DFT results

Q: What does r²SCAN give for Hf at the Si site near the interface of orthorhombic Hf0.5Zr0.5O2(100) on a-SiO2 (4-coordinated site (all O) in amorphous SiO2, 1.2 Å away from interface 2) (remark: one site in one model; a metastable level in HSE06; its rebonding leaves an atom further out short of a bond; the same calculation in HSE06 missed its lab check)?
A: The position of the +1/0 level above the valence-band top of orthorhombic Hf0.5Zr0.5O2 is 0.23 eV.